Relaxed structures from a DFT study of Mg on Ag's site at the 1/2⟨110⟩ edge dislocation in Ag (Fm-3m)

They can include metastable forms and reference structures, such as a clean host or a free molecule. Learned potentials proposed many of the starting structures, and made any amorphous part.

The defect in the dipole's cell (Ag743Mg), relaxed in PBEsol with the first 508 atoms held:
744
Lattice="44.7243 0 0 0.0742 28.0606 2.4825 0 0 9.93" pbc="T T T"
Ag 2.851 1.278 0.74
Ag 17.828 1.309 0.727
Ag 5.831 1.37 0.713
Ag 8.823 1.406 0.7
Ag 11.834 1.407 0.698
Ag 14.84 1.382 0.706
Ag 21.371 8.113 0.733
Ag 41.619 1.02 0.801
Ag 44.594 1.149 0.772
Ag 2.205 8.219 0.763
Ag 18.615 8.267 0.823
Ag 4.942 8.344 0.886
Ag 15.89 8.344 0.969
Ag 7.666 8.354 1.034
Ag 10.408 8.318 1.119
Ag 13.159 8.323 1.093
Ag 7.291 3.689 1.427
Ag 10.323 3.689 1.405
Ag 13.361 3.683 1.412
Ag 16.388 3.652 1.448
Ag 22.384 3.413 1.539
Ag 1.283 3.509 1.516
Ag 19.396 3.549 1.497
Ag 4.277 3.631 1.471
Ag 28.517 10.221 1.529
Ag 31.339 10.193 1.513
Ag 34.165 10.188 1.512
Ag 36.99 10.206 1.524
Ag 39.812 10.262 1.542
Ag 37.128 3.201 1.586
Ag 40.073 3.27 1.574
Ag 43.03 3.377 1.551
Ag 25.702 10.288 1.553
Ag 22.903 10.407 1.585
Ag 42.62 10.367 1.566
Ag 0.684 10.513 1.605
Ag 20.121 10.562 1.635
Ag 3.462 10.659 1.667
Ag 6.243 10.733 1.748
Ag 17.342 10.686 1.708
Ag 42.49 17.479 1.653
Ag 0.55 17.631 1.697
Ag 3.353 17.748 1.724
Ag 6.171 17.817 1.743
Ag 14.646 17.824 1.748
Ag 17.464 17.769 1.726
Ag 9.02 10.729 1.817
Ag 11.79 10.718 1.832
Ag 14.562 10.723 1.789
Ag 8.997 17.844 1.758
Ag 11.822 17.844 1.761
Ag 8.808 5.973 2.09
Ag 11.844 5.965 2.076
Ag 14.892 5.957 2.115
Ag 17.975 5.896 2.209
Ag 5.738 5.956 2.161
Ag 41.464 5.625 2.344
Ag 23.972 5.651 2.331
Ag 44.409 5.737 2.311
Ag 21.005 5.773 2.288
Ag 2.676 5.865 2.253
Ag 29.819 5.511 2.363
Ag 32.726 5.492 2.366
Ag 35.631 5.503 2.367
Ag 38.542 5.545 2.361
Ag 26.904 5.562 2.354
Ag 38.371 12.588 2.378
Ag 41.173 12.672 2.41
Ag 43.964 12.809 2.443
Ag 7.437 27.154 2.445
Ag 10.408 27.176 2.444
Ag 13.383 27.163 2.445
Ag 21.567 12.853 2.458
Ag 2.026 12.96 2.481
Ag 18.78 12.996 2.5
Ag 4.818 13.067 2.527
Ag 40.976 19.775 2.482
Ag 40.269 26.726 2.541
Ag 43.249 26.849 2.509
Ag 1.503 26.981 2.479
Ag 19.326 27.015 2.471
Ag 4.472 27.089 2.455
Ag 16.354 27.112 2.452
Ag 7.614 13.105 2.576
Ag 10.404 13.104 2.605
Ag 13.193 13.098 2.594
Ag 15.985 13.076 2.55
Ag 43.745 19.926 2.555
Ag 1.839 20.052 2.575
Ag 4.688 20.14 2.578
Ag 7.549 20.188 2.581
Ag 10.413 20.203 2.584
Ag 13.275 20.193 2.583
Ag 16.134 20.155 2.579
Ag 1.36 1.215 3.238
Ag 4.34 1.331 3.207
Ag 19.32 1.252 3.226
Ag 7.325 1.394 3.187
Ag 10.328 1.41 3.181
Ag 13.339 1.399 3.183
Ag 16.335 1.353 3.197
Ag 31.307 7.837 3.17
Ag 34.17 7.833 3.171
Ag 25.595 7.933 3.179
Ag 28.447 7.867 3.174
Ag 37.033 7.854 3.174
Ag 39.893 7.911 3.177
Ag 22.768 8.042 3.195
Ag 42.737 8.008 3.181
Ag 0.821 8.142 3.21
Ag 39.749 14.986 3.238
Ag 40.134 0.966 3.295
Ag 43.105 1.082 3.269
Ag 19.987 8.192 3.252
Ag 3.578 8.291 3.299
Ag 42.539 15.107 3.282
Ag 0.601 15.26 3.319
Ag 20.211 15.298 3.324
Ag 17.251 8.322 3.375
Ag 6.304 8.363 3.445
Ag 3.395 15.386 3.351
Ag 17.415 15.407 3.36
Ag 6.198 15.457 3.383
Ag 9.004 15.478 3.409
Ag 11.808 15.476 3.415
Ag 14.612 15.46 3.395
Ag 0.195 22.325 3.434
Ag 3.134 22.431 3.405
Ag 6.052 22.502 3.391
Ag 8.961 22.537 3.387
Ag 11.866 22.54 3.388
Ag 14.774 22.515 3.392
Ag 17.692 22.455 3.404
Ag 14.527 8.338 3.522
Ag 41.941 22.197 3.485
Ag 9.034 8.334 3.572
Ag 11.785 8.315 3.603
Ag 5.781 3.67 3.93
Ag 8.806 3.692 3.894
Ag 11.843 3.686 3.887
Ag 14.876 3.675 3.91
Ag 41.549 3.32 4.047
Ag 44.516 3.442 4.017
Ag 20.892 3.481 4.002
Ag 2.778 3.575 3.977
Ag 17.894 3.609 3.955
Ag 27.108 10.249 4.022
Ag 29.928 10.204 4.002
Ag 32.752 10.188 3.993
Ag 35.578 10.193 3.999
Ag 38.402 10.228 4.015
Ag 24.3 10.341 4.05
Ag 41.218 10.309 4.035
Ag 38.599 3.23 4.064
Ag 44.016 10.436 4.065
Ag 21.511 10.482 4.09
Ag 2.073 10.59 4.115
Ag 41.101 17.405 4.104
Ag 18.733 10.634 4.151
Ag 4.852 10.708 4.189
Ag 15.952 10.715 4.233
Ag 43.88 17.557 4.16
Ag 1.949 17.695 4.195
Ag 18.868 17.723 4.195
Ag 4.76 17.789 4.216
Ag 7.584 17.835 4.234
Ag 10.41 17.846 4.244
Ag 13.234 17.837 4.239
Ag 16.056 17.802 4.22
Ag 43.327 24.556 4.23
Ag 1.575 24.684 4.197
Ag 4.529 24.784 4.176
Ag 7.472 24.844 4.168
Ag 16.298 24.805 4.175
Ag 10.412 24.866 4.168
Ag 13.353 24.854 4.169
Ag 7.633 10.738 4.27
Ag 10.406 10.721 4.314
Ag 13.175 10.72 4.3
Ag 16.433 5.937 4.64
Ag 7.278 5.972 4.6
Ag 10.327 5.968 4.559
Ag 13.363 5.963 4.571
Ag 19.499 5.839 4.736
Ag 4.199 5.92 4.693
Ag 28.363 5.532 4.842
Ag 31.273 5.498 4.847
Ag 34.178 5.494 4.849
Ag 37.086 5.52 4.848
Ag 25.441 5.602 4.827
Ag 40.001 5.581 4.837
Ag 22.495 5.708 4.795
Ag 42.932 5.678 4.812
Ag 1.173 5.801 4.769
Ag 36.968 12.568 4.845
Ag 39.773 12.623 4.877
Ag 42.57 12.736 4.909
Ag 22.96 12.776 4.922
Ag 0.633 12.886 4.944
Ag 2.988 27.04 4.948
Ag 5.954 27.127 4.931
Ag 14.869 27.143 4.93
Ag 17.839 27.069 4.942
Ag 8.922 27.17 4.926
Ag 11.896 27.174 4.927
Ag 20.174 12.93 4.96
Ag 3.421 13.022 4.986
Ag 17.383 13.045 5.007
Ag 6.216 13.094 5.035
Ag 42.354 19.851 5.01
Ag 41.759 26.784 5.008
Ag 44.739 26.916 4.976
Ag 9.01 13.107 5.078
Ag 11.798 13.101 5.087
Ag 14.588 13.092 5.058
Ag 0.425 19.994 5.052
Ag 3.261 20.101 5.06
Ag 17.561 20.123 5.059
Ag 6.118 20.168 5.062
Ag 8.981 20.199 5.065
Ag 11.844 20.201 5.067
Ag 14.705 20.178 5.064
Ag 44.594 1.149 5.736
Ag 2.851 1.278 5.705
Ag 17.828 1.309 5.692
Ag 5.831 1.37 5.678
Ag 8.823 1.406 5.665
Ag 11.834 1.407 5.663
Ag 14.84 1.382 5.671
Ag 29.877 7.848 5.654
Ag 32.739 7.832 5.652
Ag 35.602 7.84 5.655
Ag 27.019 7.895 5.659
Ag 38.464 7.878 5.658
Ag 24.177 7.982 5.667
Ag 41.318 7.954 5.66
Ag 21.371 8.113 5.698
Ag 44.147 8.07 5.673
Ag 2.206 8.219 5.728
Ag 41.145 15.039 5.744
Ag 41.619 1.02 5.766
Ag 18.615 8.267 5.788
Ag 43.932 15.184 5.784
Ag 1.997 15.329 5.818
Ag 4.796 15.429 5.849
Ag 18.814 15.36 5.824
Ag 4.942 8.344 5.851
Ag 15.89 8.344 5.934
Ag 16.013 15.44 5.86
Ag 7.601 15.472 5.88
Ag 10.407 15.479 5.898
Ag 13.21 15.471 5.89
Ag 43.437 22.262 5.939
Ag 1.668 22.382 5.9
Ag 4.594 22.471 5.879
Ag 7.507 22.523 5.871
Ag 10.414 22.542 5.87
Ag 13.32 22.531 5.872
Ag 16.231 22.489 5.879
Ag 7.666 8.354 5.999
Ag 10.408 8.318 6.084
Ag 13.159 8.323 6.058
Ag 4.277 3.631 6.436
Ag 7.291 3.689 6.392
Ag 10.324 3.689 6.37
Ag 13.361 3.683 6.378
Ag 16.388 3.652 6.413
Ag 40.073 3.27 6.54
Ag 22.384 3.413 6.504
Ag 43.03 3.377 6.516
Ag 1.283 3.509 6.481
Ag 19.396 3.549 6.462
Ag 28.517 10.221 6.494
Ag 31.34 10.193 6.478
Ag 34.165 10.188 6.477
Ag 36.99 10.206 6.489
Ag 25.702 10.289 6.518
Ag 39.812 10.262 6.507
Ag 42.62 10.367 6.531
Ag 37.128 3.201 6.55
Ag 22.903 10.407 6.55
Ag 0.684 10.512 6.57
Ag 20.121 10.562 6.6
Ag 3.462 10.659 6.632
Ag 42.49 17.479 6.618
Ag 8.942 24.859 6.65
Ag 6.243 10.733 6.713
Ag 17.343 10.687 6.673
Ag 0.55 17.631 6.662
Ag 3.353 17.748 6.689
Ag 6.171 17.817 6.708
Ag 8.997 17.844 6.723
Ag 11.822 17.844 6.725
Ag 14.646 17.824 6.713
Ag 17.464 17.769 6.691
Ag 41.834 24.489 6.733
Ag 0.092 24.622 6.695
Ag 3.054 24.738 6.667
Ag 6.001 24.819 6.653
Ag 14.825 24.834 6.654
Ag 17.773 24.765 6.664
Ag 11.883 24.864 6.651
Ag 9.02 10.73 6.781
Ag 11.79 10.718 6.797
Ag 14.563 10.723 6.754
Ag 11.843 5.965 7.041
Ag 5.738 5.956 7.126
Ag 8.807 5.973 7.055
Ag 14.893 5.957 7.08
Ag 2.676 5.865 7.218
Ag 17.974 5.896 7.174
Ag 29.819 5.511 7.328
Ag 32.726 5.492 7.331
Ag 35.631 5.503 7.332
Ag 38.542 5.546 7.326
Ag 26.904 5.562 7.319
Ag 41.464 5.625 7.309
Ag 23.972 5.651 7.296
Ag 44.409 5.737 7.276
Ag 21.005 5.773 7.252
Ag 38.371 12.589 7.343
Ag 41.173 12.673 7.375
Ag 43.964 12.809 7.408
Ag 21.567 12.853 7.423
Ag 2.026 12.96 7.446
Ag 40.976 19.775 7.447
Ag 1.503 26.981 7.444
Ag 19.326 27.015 7.436
Ag 4.472 27.089 7.42
Ag 16.354 27.112 7.416
Ag 7.437 27.154 7.41
Ag 10.408 27.176 7.409
Ag 13.383 27.163 7.411
Ag 18.78 12.996 7.465
Ag 4.818 13.067 7.492
Ag 7.614 13.105 7.541
Ag 15.985 13.076 7.515
Ag 43.745 19.926 7.52
Ag 1.839 20.052 7.54
Ag 4.688 20.14 7.543
Ag 7.549 20.188 7.546
Ag 10.413 20.203 7.549
Ag 13.275 20.193 7.548
Ag 16.134 20.155 7.544
Ag 40.269 26.726 7.506
Ag 43.249 26.849 7.474
Ag 10.404 13.104 7.57
Ag 13.192 13.098 7.559
Ag 10.327 1.41 8.146
Ag 13.339 1.398 8.148
Ag 31.307 7.837 8.135
Ag 34.17 7.833 8.136
Ag 25.595 7.933 8.144
Ag 28.447 7.867 8.139
Ag 37.033 7.854 8.139
Ag 39.893 7.911 8.141
Ag 42.737 8.008 8.146
Ag 43.105 1.082 8.234
Ag 1.36 1.215 8.203
Ag 4.34 1.331 8.172
Ag 19.32 1.252 8.191
Ag 7.325 1.394 8.152
Ag 16.335 1.353 8.162
Ag 22.768 8.043 8.16
Ag 0.821 8.142 8.175
Ag 19.987 8.192 8.217
Ag 39.749 14.986 8.203
Ag 42.539 15.107 8.247
Ag 40.134 0.966 8.26
Ag 3.578 8.291 8.264
Ag 17.251 8.322 8.34
Ag 0.601 15.26 8.284
Ag 20.211 15.298 8.289
Ag 3.395 15.386 8.316
Ag 17.414 15.407 8.325
Ag 6.198 15.457 8.348
Ag 6.304 8.363 8.41
Ag 9.004 15.478 8.374
Ag 11.808 15.476 8.38
Ag 14.612 15.46 8.36
Ag 41.941 22.198 8.45
Ag 0.196 22.325 8.399
Ag 3.134 22.43 8.37
Ag 6.052 22.502 8.356
Ag 8.961 22.537 8.352
Ag 11.866 22.54 8.353
Ag 14.774 22.515 8.357
Ag 17.692 22.455 8.369
Ag 9.034 8.333 8.537
Ag 14.527 8.338 8.487
Ag 11.785 8.315 8.568
Ag 2.778 3.575 8.942
Ag 17.894 3.609 8.92
Ag 5.782 3.67 8.895
Ag 8.805 3.692 8.86
Ag 11.843 3.686 8.852
Ag 14.877 3.675 8.874
Ag 38.599 3.23 9.029
Ag 41.55 3.319 9.012
Ag 44.516 3.442 8.982
Ag 20.893 3.481 8.967
Ag 27.108 10.249 8.987
Ag 29.928 10.204 8.967
Ag 32.752 10.188 8.958
Ag 35.578 10.193 8.964
Ag 38.402 10.228 8.98
Ag 24.3 10.341 9.015
Ag 41.218 10.309 9
Ag 44.016 10.436 9.03
Ag 21.51 10.483 9.055
Ag 2.073 10.59 9.08
Ag 18.732 10.634 9.116
Ag 41.101 17.405 9.068
Ag 43.88 17.557 9.124
Ag 4.529 24.783 9.141
Ag 7.472 24.844 9.133
Ag 16.298 24.805 9.14
Ag 10.413 24.866 9.133
Ag 13.353 24.854 9.134
Ag 4.852 10.708 9.154
Ag 7.633 10.737 9.235
Ag 15.952 10.715 9.198
Ag 1.949 17.695 9.159
Ag 18.868 17.723 9.159
Ag 4.761 17.789 9.18
Ag 7.584 17.835 9.198
Ag 10.41 17.847 9.208
Ag 13.234 17.837 9.203
Ag 16.056 17.802 9.184
Ag 43.327 24.556 9.195
Ag 1.575 24.684 9.162
Ag 10.405 10.721 9.279
Ag 13.175 10.721 9.265
Ag 10.328 5.968 9.524
Ag 13.363 5.963 9.535
Ag 16.434 5.937 9.606
Ag 7.278 5.973 9.566
Ag 1.173 5.801 9.734
Ag 19.5 5.839 9.701
Ag 4.199 5.92 9.658
Ag 28.363 5.532 9.807
Ag 31.273 5.498 9.812
Ag 34.178 5.494 9.814
Ag 37.086 5.52 9.813
Ag 25.441 5.602 9.792
Ag 40.001 5.581 9.802
Ag 22.495 5.708 9.76
Ag 42.932 5.678 9.777
Ag 36.968 12.568 9.81
Ag 39.773 12.623 9.842
Ag 42.57 12.736 9.874
Ag 22.961 12.776 9.887
Ag 0.633 12.886 9.909
Ag 20.174 12.93 9.925
Ag 44.739 26.916 9.94
Ag 2.988 27.04 9.912
Ag 5.954 27.127 9.895
Ag 14.869 27.143 9.894
Ag 17.839 27.069 9.906
Ag 8.921 27.17 9.89
Ag 11.896 27.174 9.892
Ag 3.421 13.022 9.951
Ag 17.383 13.045 9.972
Ag 6.216 13.094 10
Ag 9.01 13.106 10.043
Ag 14.588 13.092 10.023
Ag 42.354 19.851 9.974
Ag 0.425 19.994 10.016
Ag 3.261 20.101 10.024
Ag 17.561 20.123 10.023
Ag 6.118 20.168 10.026
Ag 8.981 20.199 10.029
Ag 11.844 20.201 10.031
Ag 14.705 20.178 10.028
Ag 41.759 26.784 9.972
Ag 11.798 13.101 10.052
Ag 29.877 7.848 10.619
Ag 32.739 7.832 10.617
Ag 35.602 7.84 10.62
Ag 27.019 7.895 10.624
Ag 38.464 7.878 10.623
Ag 24.177 7.982 10.632
Ag 41.318 7.954 10.625
Ag 44.147 8.07 10.638
Ag 41.145 15.039 10.708
Ag 43.932 15.184 10.748
Ag 1.997 15.329 10.782
Ag 4.796 15.429 10.813
Ag 16.014 15.439 10.824
Ag 18.814 15.36 10.788
Ag 7.601 15.472 10.844
Ag 4.595 22.471 10.843
Ag 7.507 22.523 10.835
Ag 10.414 22.542 10.834
Ag 13.32 22.531 10.836
Ag 16.231 22.489 10.843
Ag 10.406 15.479 10.862
Ag 13.21 15.471 10.854
Ag 43.437 22.262 10.903
Ag 1.668 22.382 10.864
Ag 3.054 24.739 11.631
Ag 6.002 24.819 11.617
Ag 14.825 24.834 11.618
Ag 17.773 24.765 11.628
Ag 8.943 24.859 11.614
Ag 11.883 24.864 11.615
Ag 41.834 24.489 11.697
Ag 0.092 24.622 11.659
Ag 26.769 0.945 0.813
Ag 29.738 0.882 0.822
Ag 32.711 0.857 0.824
Ag 35.684 0.87 0.826
Ag 38.652 0.923 0.821
Ag 23.795 1.053 0.791
Ag 20.812 1.187 0.76
Ag 28.305 3.215 1.58
Ag 31.247 3.175 1.584
Ag 34.187 3.17 1.586
Ag 25.353 3.295 1.566
Ag 39.712 17.345 1.584
Ag 25.833 17.375 1.589
Ag 23.055 17.516 1.653
Ag 20.269 17.664 1.696
Ag 32.772 19.721 2.148
Ag 30.029 19.703 2.202
Ag 35.52 19.69 2.207
Ag 32.761 12.555 2.338
Ag 35.566 12.557 2.349
Ag 38.247 19.675 2.346
Ag 27.154 12.61 2.386
Ag 29.958 12.568 2.353
Ag 24.356 12.706 2.422
Ag 27.306 19.701 2.351
Ag 24.574 19.809 2.484
Ag 25.291 26.754 2.531
Ag 22.305 26.886 2.5
Ag 21.802 19.961 2.552
Ag 18.983 20.079 2.572
Ag 31.274 26.628 2.567
Ag 34.286 26.623 2.569
Ag 37.287 26.649 2.563
Ag 28.276 26.666 2.556
Ag 28.582 14.946 3.194
Ag 31.374 14.931 3.155
Ag 34.162 14.927 3.152
Ag 36.954 14.932 3.188
Ag 25.787 15.013 3.244
Ag 28.254 0.906 3.301
Ag 31.224 0.864 3.305
Ag 34.201 0.862 3.309
Ag 37.169 0.892 3.308
Ag 25.281 0.996 3.288
Ag 22.304 1.119 3.26
Ag 22.998 15.146 3.288
Ag 20.626 22.358 3.428
Ag 23.596 22.232 3.476
Ag 26.633 22.119 3.562
Ag 38.899 22.092 3.569
Mg 29.73 22.062 3.652
Ag 32.791 22.068 3.679
Ag 35.831 22.06 3.651
Ag 32.773 17.312 3.922
Ag 35.543 17.298 3.95
Ag 23.871 3.351 4.037
Ag 27.222 17.328 4.03
Ag 30.002 17.307 3.953
Ag 38.322 17.309 4.025
Ag 26.831 3.25 4.057
Ag 29.777 3.191 4.065
Ag 32.717 3.168 4.067
Ag 35.658 3.182 4.069
Ag 24.443 17.439 4.106
Ag 21.664 17.594 4.16
Ag 22.222 24.592 4.222
Ag 19.251 24.716 4.192
Ag 31.261 24.342 4.341
Ag 34.304 24.344 4.344
Ag 28.225 24.365 4.309
Ag 37.331 24.352 4.318
Ag 40.338 24.427 4.273
Ag 25.21 24.46 4.265
Ag 31.4 19.712 4.646
Ag 34.151 19.706 4.647
Ag 31.36 12.559 4.826
Ag 34.163 12.554 4.823
Ag 28.663 19.681 4.758
Ag 36.886 19.672 4.753
Ag 28.556 12.583 4.852
Ag 25.754 12.651 4.887
Ag 25.939 19.738 4.908
Ag 39.609 19.711 4.902
Ag 23.194 19.887 5.008
Ag 20.397 20.025 5.048
Ag 29.773 26.641 5.042
Ag 26.778 26.708 5.029
Ag 38.779 26.681 5.036
Ag 23.796 26.819 4.999
Ag 20.814 26.953 4.967
Ag 32.786 26.628 5.053
Ag 35.791 26.633 5.05
Ag 32.768 14.93 5.631
Ag 35.557 14.926 5.649
Ag 20.812 1.188 5.726
Ag 29.979 14.936 5.653
Ag 27.185 14.97 5.702
Ag 38.352 14.95 5.695
Ag 24.392 15.073 5.75
Ag 26.769 0.944 5.778
Ag 29.738 0.88 5.785
Ag 32.711 0.857 5.789
Ag 35.685 0.871 5.792
Ag 38.652 0.923 5.786
Ag 23.795 1.053 5.757
Ag 21.606 15.224 5.789
Ag 22.107 22.298 5.933
Ag 19.156 22.411 5.896
Ag 40.429 22.137 6.005
Ag 25.108 22.169 5.995
Ag 28.182 22.081 6.099
Ag 37.357 22.066 6.1
Ag 31.277 22.068 6.166
Ag 34.305 22.062 6.152
Ag 31.387 17.311 6.414
Ag 34.157 17.307 6.411
Ag 28.305 3.214 6.545
Ag 31.247 3.174 6.549
Ag 25.354 3.295 6.531
Ag 28.613 17.306 6.474
Ag 36.931 17.295 6.466
Ag 39.712 17.345 6.549
Ag 34.187 3.17 6.551
Ag 25.833 17.372 6.553
Ag 23.055 17.517 6.618
Ag 20.269 17.664 6.661
Ag 23.714 24.524 6.725
Ag 20.734 24.657 6.688
Ag 29.741 24.345 6.801
Ag 32.788 24.347 6.829
Ag 35.819 24.343 6.818
Ag 26.713 24.404 6.769
Ag 38.836 24.38 6.778
Ag 32.777 19.716 7.114
Ag 30.028 19.702 7.167
Ag 35.522 19.689 7.172
Ag 29.958 12.567 7.318
Ag 32.761 12.555 7.303
Ag 35.566 12.557 7.315
Ag 27.302 19.693 7.316
Ag 38.247 19.675 7.311
Ag 27.154 12.61 7.351
Ag 24.356 12.707 7.387
Ag 24.572 19.809 7.45
Ag 21.802 19.961 7.517
Ag 18.982 20.079 7.537
Ag 31.274 26.626 7.528
Ag 34.29 26.626 7.536
Ag 37.288 26.65 7.528
Ag 28.276 26.663 7.517
Ag 25.289 26.756 7.498
Ag 22.305 26.886 7.466
Ag 31.374 14.932 8.12
Ag 34.162 14.927 8.118
Ag 22.305 1.119 8.224
Ag 28.583 14.945 8.16
Ag 36.954 14.932 8.153
Ag 25.788 15.012 8.209
Ag 28.254 0.906 8.267
Ag 31.223 0.863 8.271
Ag 34.198 0.859 8.273
Ag 37.169 0.891 8.273
Ag 25.284 0.993 8.251
Ag 22.999 15.146 8.253
Ag 23.601 22.233 8.442
Ag 20.627 22.358 8.394
Ag 26.633 22.116 8.525
Ag 38.898 22.092 8.534
Ag 29.733 22.07 8.614
Ag 32.793 22.067 8.645
Ag 35.823 22.06 8.617
Ag 30.002 17.309 8.919
Ag 32.773 17.313 8.887
Ag 35.543 17.299 8.915
Ag 26.831 3.249 9.022
Ag 29.777 3.19 9.03
Ag 32.717 3.168 9.032
Ag 35.657 3.181 9.034
Ag 23.872 3.349 9.001
Ag 27.223 17.329 8.996
Ag 38.322 17.309 8.99
Ag 24.444 17.439 9.071
Ag 21.664 17.594 9.125
Ag 40.338 24.427 9.238
Ag 25.214 24.459 9.23
Ag 22.222 24.592 9.188
Ag 19.251 24.716 9.157
Ag 31.259 24.346 9.3
Ag 34.301 24.344 9.311
Ag 28.227 24.367 9.267
Ag 37.33 24.352 9.283
Ag 31.4 19.713 9.606
Ag 34.151 19.708 9.612
Ag 28.665 19.684 9.717
Ag 36.886 19.672 9.719
Ag 28.556 12.583 9.817
Ag 31.36 12.559 9.791
Ag 34.163 12.553 9.788
Ag 25.754 12.65 9.852
Ag 25.942 19.739 9.872
Ag 39.609 19.711 9.867
Ag 20.814 26.953 9.932
Ag 23.194 19.886 9.974
Ag 20.397 20.025 10.013
Ag 29.773 26.642 10.005
Ag 32.779 26.622 10.016
Ag 35.79 26.632 10.016
Ag 26.784 26.702 9.992
Ag 38.779 26.681 10.001
Ag 23.798 26.818 9.964
Ag 29.979 14.937 10.619
Ag 32.769 14.929 10.596
Ag 35.557 14.926 10.614
Ag 38.352 14.95 10.66
Ag 27.184 14.971 10.667
Ag 24.392 15.073 10.714
Ag 21.606 15.224 10.754
Ag 22.107 22.297 10.895
Ag 19.156 22.41 10.861
Ag 28.185 22.085 11.043
Ag 40.43 22.137 10.969
Ag 25.111 22.168 10.963
Ag 31.261 22.068 11.11
Ag 34.303 22.063 11.121
Ag 37.358 22.067 11.062
Ag 28.613 17.31 11.437
Ag 31.389 17.31 11.377
Ag 34.157 17.309 11.376
Ag 36.931 17.296 11.431
Ag 26.721 24.401 11.735
Ag 38.837 24.38 11.743
Ag 23.716 24.523 11.689
Ag 20.734 24.657 11.653
Ag 32.777 24.342 11.794
Ag 35.817 24.342 11.782
Ag 29.74 24.35 11.774
